We ran PBEsol on interstitial O at the Σ5 (310)[001] symmetric tilt grain boundary in θ-CuAl2 (solute coverage 1.1 atoms/nm²) (remark: not checked against measurements; may include another fault beside the boundary) and found that its segregation energy from the same sort of site in bulk CuAl2 (negative if bound) (most stable site) is -0.17 eV. We ran rev-vdW-DF2//r²SCAN+rVV10 on the reaction N-H* + N-Al(NH2)2* → (N)2Al(NH2)* + NH3 (condensation; following N-H* + AlMe3 → N-AlMe2* + CH4 and then N-AlMe2* + NH3 → N-AlMe(NH2)* + CH4 and then N-AlMe(NH2)* + NH3 → N-Al(NH2)2* + CH4; the grafted Al is bonded to one N and two NH2 of the surface) on β-Si3N4(0001) with 6.0 NH2 and 6.0 NH per nm² (1.50 nm² cell) (remark: not checked against measurements; the path ends above the lowest product, and the step's own rise may be far lower) and found that its overall barrier (largest rise from any state to a later one, desorption included) is 1.13 eV. We ran r²SCAN on an O atom (bonded to 1 In and 3 Zn; 2.79 Å from the defect) at an O vacancy with one H 4.3 Å away (charge +1; as H on metal; the missing O was bonded to 3 Ga and 1 Zn; the metals nearest to the vacant site are Ga at 2.1 Å, Zn at 2.2 Å, Ga at 2.4 Å, Ga at 2.5 Å and Ga at 3.1 Å) in low-density amorphous structure of InGaZnO$_{4}$ at 5.53 grams per cubic centimetre (remark: such values missed their lab check; a learned potential made the glass; the structure isn't a minimum in HSE06) and found that its quadrupole coupling C_Q of ¹⁷O is -2.09 MHz and its field-gradient asymmetry η is 0.32. When interstitial Au in 4H-SiC (polytype 4H, total charge Q = +1) is calculated with r²SCAN (remark: its structure depends on the supercell's size), the distance from Au to C (the nearest C) is 1.94 Å, the distance from Au to C (the 2nd nearest C) is 2.05 Å and the distance from Au to Si (the nearest Si) is 2.13 Å. When the reaction InCH3(g) → InCH3* (adsorption of a growth species) on clean InP(110) surface (slab model with a 1.47 nm² lateral cell) is calculated with r²SCAN+rVV10 (remark: not checked against measurements), the adsorption energy (negative if bound) is -1.97 eV. When H$_{3}$O⁺-promoted acid hydrolysis of the Si-Br bond of the halogen-etched Si model cluster Si(SiH$_{3}$)$_{3}$-Br in water (6 additional explicit water molecules, 1 M etchant, associative mechanism) is calculated with r²SCAN-D4/SMD//B3LYP-D4 (remark: this method missed its lab check; probably too high, as the hydronium must stay beside the bond), the Gibbs energy barrier at 25 °C (largest rise from the reactants or any minimum reached first) is 36.9 kJ/mol and the log10 of the Eyring rate per bond in s⁻¹ (25 °C, 1 mol/L of etchant) is 6.3. When a C DB with three Si nearest neighbours near the interface of SiO$_{2}$/4H-SiC, polar faces (0.8 Å into the 4H-SiC from interface 2, the C face, (000-1), of 4H-SiC against SiO2, total charge -1, reaction: C-H + H in a bond of the channel → bare C + H2) is calculated with r²SCAN (remark: one path at one site in one model; the bonds that change differ from those named; only one step of a longer route, starting from an intermediate; the same calculation in HSE06 missed its lab check), the reaction energy (final less initial state) is 1.47 eV. We ran HSE06 (partly with r²SCAN force constants) + T-matrix and Boltzmann transport on interstitial Ni in alpha-Al$_{2}$O$_{3}$ (uncharged defects at 1E20/cm3, mean over crystal directions) (remark: the same calculation in r2SCAN missed its lab check) and found that its reduction of the lattice thermal conductivity at 300 K is 35 % and its added thermal resistivity at 300 K is 14 m K/kW. We ran DD-PBE0 on HSE06 geometries on substitutional Cl on the O site paired with interstitial F in monoclinic ZrO$_{2}$ (charge -1, spin 1/2, on the O site with 3 Zr at a mean 2.09 Å, about C1 symmetry, nucleus: Cl with 4 Zr at 2.48 to 2.85 Å, 5 O at 2.54 to 2.82 Å and 1 F at 2.55 Å, part of the defect, 2.48 Å from the atom with the most spin) (remark: the sign means little, as η is near 1) and found that its quadrupole coupling eQVzz/h of ³⁵Cl is -11.7 MHz. We ran rev-vdW-DF2 on Nb on Mo's site beside O on Se's site in free-standing monolayer 2H-MoSe2 (remark: such values missed their lab check) and found that its transition level above valence band (+1/0) is -0.28 eV, its transition level below conduction band (+1/0) is 1.77 eV, its transition level relative to the vacuum level (+1/0) is -5.81 eV, its transition level above valence band (0/-1) is 0.44 eV, its transition level below conduction band (0/-1) is 1.05 eV and its transition level relative to the vacuum level (0/-1) is -5.09 eV. When the band of the symmetric C-H stretch of CH3 bonded to Al (one mode per cell) at the reacting site after the step AlMe3 → AlMe2* + Me* on pristine Rh(111) slab (computational cell 1.0 nm² in area) is calculated with rev-vdW-DF2 (remark: such values missed their lab check in r2SCAN+rVV10; the product may have lower forms), the harmonic wavenumber is 2928 cm-1. We ran ωB97M-V/SMD//B3LYP-D4 on the aqueous cleavage of the Si-O bond of Si(OSiH3)2(O⁻)-OSiH3 (a cluster model of SiO2 in an alkali) by HF (3 additional explicit water molecules, 1 M etchant, associative mechanism) (remark: this method missed its lab check) and found that its Gibbs energy barrier at 25 °C (largest rise from the reactants or any minimum reached first) is 50.2 kJ/mol, its log10 of the Eyring rate per bond in s⁻¹ (25 °C, 1 mol/L of etchant) is 4.0 and its log10 of the second-order Eyring rate constant per bond in L mol⁻¹ s⁻¹ (25 °C, dilute limit) is 9.6. We ran r²SCAN+rVV10 on the reaction GeH3(g) + H* → GeH4(g) (abstraction by a radical) at a surface Si atom on H-terminated Si(111) (slab model with a 1.15 nm² lateral cell) (remark: this method missed its lab check on barriers; a barrierless path may exist) and found that its activation barrier (from the adsorbed state) is 0.07 eV, its transition-state energy (relative to the separated reactants) is -0.12 eV, its reverse barrier (from the adsorbed products) is 0.29 eV and its overall barrier (largest rise from any state to a later one, desorption included) is 0.15 eV. When Si–Si bond breaking in SiH$_{3}$–SiH$_{3}$ by the F⁻ ion in aqueous medium, a molecular cluster model of silicon (etchant 1 mol dm⁻³, 1 additional explicit solvent water, associative mechanism) is calculated with r²SCAN-D4/SMD//B3LYP-D4 (remark: this method missed its lab check; no saddle was found, so a constrained structure stands in for it; with so few waters the separated reactants lie too high, so the etchant seems too reactive), the Gibbs energy of the third transition state relative to the separated reactants (Si-O forms, 25 °C) is 52.3 kJ/mol. We ran rev-vdW-DF2 on an ordered monolayer of the amine C4H11N (R-NH2 → RNH2*, R = butyl) on pristine (111) facet of Pt (packing density 3.75 molecules/nm², 1 per supercell) (remark: this kind of calculation missed its lab check; such tilts were far too large) and found that its tilt of the tails from the surface normal is 60 degrees. When an ordered monolayer of the amine C8H19N (R-NH2 → RNH2*, R = octyl) on pristine (110) facet of Cu (packing density 5.58 molecules/nm², 1 per supercell) is calculated with rev-vdW-DF2, the number of gauche bonds in the tails is 0 per cell, the mean number of bonds to the surface is 1 per molecule and the bond length from the molecule's N to the surface's Cu is 2.10 Å. We ran r²SCAN with HSE06 band edges on substitutional Gd on the Al site in cubic ordered In$_{0.25}$Al$_{0.75}$As (space group P$\bar{4}$3m, cubic) (ordered alloy) and found that its only stable charge is 0.00 e. When an O atom (bonded to 1 In and 2 Ga; 2.82 Å from the defect) at interstitial H (charge +1; as a hydroxyl; nearest metals Ga at 2.4 Å, Ga at 2.5 Å, Ga at 2.9 Å, In at 3.0 Å and Ga at 3.1 Å) in amorphous In-Ga-O with In:Ga = 1:5 is calculated with LAK on r²SCAN geometries (remark: such values missed their lab check; a learned potential made the glass; includes a lasting rearrangement of the glass), the quadrupole coupling C_Q of ¹⁷O is 3.87 MHz. When interstitial Au in ordered Hf$_{0.5}$Zr$_{0.5}$O$_{2}$ (space group P$\bar{1}$, triclinic) (ordered alloy) is calculated with DD-RSH-CAM (remark: this charge state isn't settled), the distance from the Au atom to its nearest neighbour, O (charge -2) is 2.24 Å and the distance from the Au atom to its nearest neighbour, O (charge -3) is 2.29 Å. When substitutional Mn on the Ga site paired with a missing N atom in wurtzite GaN (charge +2, spin 3/2, about Cs symmetry, nucleus: Ga with 4 N at 1.93 to 1.95 Å, 3.24 Å from the atom with the most spin, mean of 2 alike) is calculated with PBEsol on HSE06 geometries (remark: may be spin-contaminated), the quadrupole coupling eQVzz/h of ⁶⁹Ga is -6.54 MHz and the net spin on the atom (in its Voronoi cell) is 0.017 electrons. We ran PBEsol on r²SCAN geometries on amorphous ZrB$_{2}$ with one Zr atom replaced by K (arithmetic mean over sites) (remark: not checked against measurements; a learned potential made the glass; only 2 sites gave a value; sites were chosen for an easy hop of the host's atom) and found that its barrier to hop into a neighbouring Zr vacancy is 0.38 eV and its activation energy of the vacancy hop relative to Zr's own (barrier difference less binding) is -1.94 eV. When substitutional Cr on the Ga site in beta-Ga$_{2}$O$_{3}$ (octahedral Ga site, charge state +1, 2 unpaired electrons, no free-carrier scattering, 1×10²⁰ cm⁻³) is calculated with HSE06 (partly with r²SCAN force constants) + T-matrix and Boltzmann transport (remark: the same calculation in r2SCAN missed its lab check on dopants that give free carriers; leaves out scattering by the defect's spin or reorientation; the change in the bonds probably reaches beyond the atoms calculated; the longest shear waves are probably too slow), the mean phonon-defect scattering rate from the mass change alone (1 THz) is 0.0050 ns⁻¹. When one adsorbed tungsten atom at a step with a triangular microfacet (B type) on the (111) surface of palladium is calculated with r²SCAN+rVV10 (remark: this method missed its lab check on metal adatoms; the adatom is metastable, as it's lower once it enters or rearranges the surface; the slab's magnetism may be an artefact), the adsorption energy at the step's foot, from the free atom (negative if bound) is -6.833 eV. When neutral hydrolysis of the Ge–N bond of GeF$_{3}$-NH$_{2}$ (a model cluster for the oxidized germanium nitride surface) in water (3 additional explicit water molecules, pure water, associative mechanism) is calculated with ωB97M-V/SMD//B3LYP-D4 (remark: this method missed its lab check), the electronic energy of the fourth transition state relative to the separated reactants (Ge-O forms) is -102.3 kJ/mol, the electronic energy of the fourth intermediate relative to the separated reactants (adduct) is -143.1 kJ/mol, the electronic energy of the fifth transition state relative to the separated reactants (Ge-N breaks and H transfer) is -55.1 kJ/mol and the electronic energy of the product complex relative to the separated reactants is -145.1 kJ/mol. When substitutional W in cubic Nb (space group Im$\bar{3}$m, cubic) is calculated with PBEsol (remark: this method makes the host too soft in shear; a doubtful electronic state; this method missed its lab check), the change in formation energy at a hydrostatic volume change of -1.5% is -38 meV, the change in formation energy at a hydrostatic volume change of +1.5% is 39 meV, the change in formation energy at -2% biaxial strain in the (110) plane is -15 meV, the change in formation energy at +2% biaxial strain in the (110) plane is 34 meV, the change in formation energy at -1% strain under uniaxial stress along [100] is -8 meV and the change in formation energy at +1% strain under uniaxial stress along [100] is 8 meV. We ran HISS on a gallium vacancy near the interface of HfO$_{2}$ with the (110) surface of GaAs (in GaAs, 5.0 Å off interface 2, lower face (110) of GaAs against HfO$_{2}$, bonded to 4 As) (remark: one site in one model; one charge is only metastable; the defect moves or rebonds away from this site; the same calculation in HSE06 missed its lab check) and found that its transition level above valence band of GaAs (+2/+1) is -0.17 eV. We ran r²SCAN on N bound to the Ti vacancy in cubic TiC (space group Fm$\bar{3}$m, cubic) (5 Ti adjacent to N, host C shifted off the ideal sites, including the cost of creating the vacancy, N supplied by NH$_{3}$ with H$_{2}$ evolution, pure Ti as reference for the removed atom) (remark: not checked against measurements) and found that its solution energy (without zero-point energy) is 5.20 eV and its solution energy (with zero-point energy) is 4.78 eV. We ran r²SCAN ΔSCF on r²SCAN+rVV10 geometries on a surface Ge atom (bonded to H and 2 Ge, and to F of the adsorbate; 1.6 Å below the adsorbate-free surface's top heavy atom) beside reacted F2 (split into 2 × F (on Ge)) on Ge(100)-(2×1) with every dimer capped by one OH and one H, the OH groups aligned on one side of the row (adsorbed at an areal density of 0.78/nm²) (remark: a 3p hole stands in for the 3d one; other products may be lower) and found that its core-level Ge 3d5/2 binding energy (from the vacuum level of the adsorbate-free surface, calibrated to one measured line) is 34.82 eV, its core-level Ge 3d5/2 binding-energy shift (relative to the substrate's own line) is 0.98 eV, its initial-state part of the Ge 3d5/2 shift (relative to the substrate's own line) is 0.44 eV and its final-state (screening) part of the Ge 3d5/2 shift (relative to the substrate's own line) is 0.54 eV. When the reaction MoH2Cp2(g) + 3 SiH2I2(g) → MoSi2(s) + SiI2(g) + 5 C2H2(g) + 2 H2(g) + 4 HI(g) is calculated with ωB97M-V with measured sublimation enthalpies and rev-vdW-DF2's formation energy of the solid (remark: this method missed its lab check), the reaction enthalpy at 298 K is 11.38 eV. We ran PBEsol on HSE06 geometries on substitutional Co on the Hf site in hafnon (HfSiO$_{4}$) (charge 0, spin 5/2, about Cs symmetry, nucleus: O with 1 Si at 1.63 Å, 1 Co at 1.98 Å and 1 Hf at 2.23 Å, 1.98 Å from the atom with the most spin) (remark: the sign means little, as η is near 1) and found that its quadrupole coupling eQVzz/h of ¹⁷O is -2.69 MHz. When an In atom (bonded to 4 O; 3.43 Å from the defect) at an O vacancy holding one H (charge -1; as H on metal; the missing O was bonded to 4 In; nearest metals In at 2.0 Å, In at 2.2 Å, In at 2.4 Å, In at 2.6 Å and Ga at 3.4 Å) in amorphous In-Ga oxide (In:Ga = 2:1) is calculated with HSE06 on r²SCAN geometries (remark: such values missed their lab check, which had only other elements; a learned potential made the glass; it may ionize in a larger cell; metals trap two of the electrons, and in HSE06 such forms are almost never as stable as charge +1; includes a lasting rearrangement of the glass), the quadrupole coupling C_Q of ¹¹⁵In is -128 MHz. When polar orthorhombic Hf$_{0.5}$Zr$_{0.5}$O$_{2}$ (space group 29) with cation-site Eu at 12.5% and compensating O vacancies on 3.12% of the O sublattice (unstressed, one Hf$_{14}$Zr$_{14}$Eu$_{4}$O$_{62}$ special quasi-random structure, single-domain, long axis labelled 1, positive 3 along the polarization relative to the fluorite parent phase) is calculated with PBEsol (remark: not checked against measurements), the elastic constant C44 is 69 GPa, the elastic constant C55 is 56 GPa and the elastic constant C66 is 93 GPa.